Formula, Symmetry, System, Functional, Remark, Result
amorphous Ga2O3, -, "O atom (bonded to 3 Ga; 2.84 Å from the defect) at an O vacancy holding one H (charge +1; as H on metal; the missing O was bonded to 3 Ga; nearest metals Ga at 1.8 Å, Ga at 2.2 Å, Ga at 2.3 Å, Ga at 3.1 Å and Ga at 3.6 Å)", LAK on r²SCAN geometries, such values missed their lab check; a learned potential made the glass, nuclear quadrupole coupling constant C_Q of ¹⁷O 5.97 MHz
amorphous oxide of In and Zn in the atomic ratio 1:3, -, "Zn atom (bonded to 4 O; 3.42 Å from the defect) at interstitial H (charge -1; as H on metal; nearest metals Zn at 1.6 Å, In at 1.9 Å, Zn at 2.4 Å, Zn at 3.1 Å and Zn at 3.4 Å)", r2SCAN, such values missed their lab check; a learned potential made the glass; usually not the lowest form at this charge, C_Q(⁶⁷Zn) -21.0 MHz; electric field gradient asymmetry parameter 0.52
zircon-type ZrSiO4, -, "hydrogen at an interstitial site complexed with hydrogen at an interstitial site, charge +1, spin 1/2, about C1 symmetry, nucleus: Zr with 8 O at 2.16 to 2.49 Å, with the most spin", PBEsol on HSE06 geometries, this charge is never the stable one, local spin population from Voronoi analysis 0.518 electrons
HfZrO4, Pc, "Mg on Hf's site next to a vacancy of O, polar orthorhombic phase, Hf and Zr in alternate (001) planes, charge -1, spin 1/2, on the O site with 2 Hf and 1 Zr at a mean 2.11 Å, about C1 symmetry, nucleus: Zr with 7 O at 2.04 to 2.28 Å, 3.54 Å from the atom with the most spin", DD-PBE0 on HSE06 geometries, the isotropic part lacks core polarization, ⁹¹Zr anisotropic hyperfine coupling constant b (A∥ = a + 2b) -0.62 MHz
"Ca-substituted Zn0.67Mg0.33O in the layered hexagonal phase, kept flat, with Ca at 8.33% cation-site occupancy", -, "stress-free, one quasi-random Zn28Mg16Ca4O48 cell", r2SCAN, not checked against measurements, energy relative to the wurtzite-type (B4) structure 41.5 meV per formula unit
CHNH adsorbed on the Al-terminated NiAl(100) surface, -, -, rev-vdW-DF2, this method missed its lab check, "formation energy referenced to gas-phase CH4, NH3 and H2 -0.16 eV"
Al(CH3)3 adsorbed on Al-terminated Al3Ta(110) precovered with 8.6 CH3O per nm², -, 1.4 nm² cell, optB88-vdW//rev-vdW-DF2, the same calculation in rev-vdW-DF2 missed its lab check on clean surfaces; an adsorbed state may be short-lived; the layer has a lower arrangement that the search missed, adsorption energy (negative values indicate binding) -0.62 eV
monoclinic ZrO2, P21/c, "fluorine-on-oxygen substitution complexed with a fluorine-on-oxygen substitution, charge +1, spin 1/2, on the O site with 3 Zr at a mean 2.09 Å and the O site with 3 Zr at a mean 2.09 Å, about C1 symmetry, nucleus: Zr with 5 O at 2.11 to 2.20 Å and 2 F at 2.21 Å, with the most spin", HSE06, not checked against measurements, CQ(⁹¹Zr) -37.1 MHz; asymmetry parameter η 0.67
cubic Sc2O3, Ia-3, "vacancy of Sc next to interstitial H, charge 0, C1 symmetry, local vibrational mode: the 2nd highest of 4, a bend or wag of H across its bond to O", r2SCAN, -, ¹⁶O → ¹⁸O isotope shift of the harmonic frequency for an O atom 0.98 Å from the defect H atom -1.7 cm⁻¹
isolated In adatom on the bare TiC(100) surface, -, -, RPBE, the same calculation in r2SCAN+rVV10 missed its lab check on barriers, lowest-barrier direction's hop activation energy 0.147 eV
"the aqueous conversion of [Ce(C9H6NO)(H2O)6]²⁺ (square antiprismatic, doublet, ligand bound by 1 phenolic O and 1 ring N) to [Ce(C9H6NO)(H2O)7]²⁺ (dodecahedral, doublet, ligand bound by 1 phenolic O)", -, "balanced by liquid water; ligand, in any protonation state: 8-hydroxyquinolinate", LC-ωPBE-D3(BJ)/SMD//B3LYP-D4 with no outer waters, not checked against measurements, standard Gibbs free energy change at 25 °C 22.9 kJ mol⁻¹
reaction Si2Cl6* → 2 SiCl3* on Ni-terminated δ-Ni2Si(100) (axes b < a < c) precovered with 1.9 PF3 per nm², -, 1.05 nm² cell, harmonic transition-state theory on optB88-vdW//rev-vdW-DF2, "the same calculation in rev-vdW-DF2 missed its lab check on clean surfaces' barriers; close to its periodic image, so may depend on the cell's size; any barrier to entering the layer is left out; only an estimate, as no saddle converged", "log10 γ (reaction probability per gas-phase collision with the surface, no blocking by the layer, 300 °C) -0.6"
gaseous GaCl(NMe3), -, name: chloro(trimethylamine)gallium, binary-encounter-Bethe (BEB) theory on G0W0 levels//ωB97X-D3(BJ), this method missed its lab check, maximum total electron-impact ionization cross section 18.7 Å²
clean a-Al2O3 slab, -, "Zn atom (in C2H5Zn; bonded to C, and to 2 O of the surface) of reacted ZnEt2 (split into C2H5Zn (on O) and C2H5 (on Al)), coverage 0.90 per nm²", r²SCAN on r²SCAN+rVV10 geometries, "one small patch, and a learned potential made the glass; other products may be lower", "Bader effective charge of zinc in the ground state 0.98 e; QTAIM charge of Zn in the presence of the core hole, including the hole's charge 1.55 e; Bader electron gain ΔN of the adsorbate in response to core ionization (overestimates the transferred charge) 0.19"
α-GaN, -, "fluorine at an interstitial site complexed with a phosphorus-on-nitrogen substitution, net spin 0 μB at charge +3 and 1 μB at charge +2, in a metastable form at charge +3", HSE06, it has rearranged away from the named sites; one charge is never the lowest (negative U); such values missed their lab check, "E_rel (q = +3, from the q = +2 geometry) 0.55 eV; Huang–Rhys factor in charge state +3, starting from the geometry of charge state +2 21; effective vibrational energy ħΩ of the charge +3 state along the +3/+2 configuration coordinate 21 meV; E_rel (q = +2, from the q = +3 geometry) 0.71 eV; Huang–Rhys factor in charge state +2, starting from the geometry of charge state +3 24; effective vibrational energy ħΩ of the charge +2 state along the +3/+2 configuration coordinate 25 meV"
cubic BAs, -, lithium-on-boron substitution, HSE06, -, "shortest Li–B separation, defect charge +1 2.18 angstrom; magnitude of the Li displacement from its lattice site for defect charge +1 1.81 angstrom; shortest Li–As separation, defect charge -1 2.17 angstrom; magnitude of the Li displacement from its lattice site for defect charge -1 0.04 angstrom"